When indium on the silicon site near the interface of a-SiO2 on a-InGaZnO4 (4-coordinated site (all O) in amorphous SiO2, 0.2 Å away from interface 1) is calculated with HISS (remark: one site in one model; shallow levels aren't counted; a charge may be bound only by the small cell), the stable charge state at the a-InGaZnO4 VBM is 1 e and the stable charge q with the Fermi energy at the amorphous InGaZnO4 conduction-band edge is -1 e.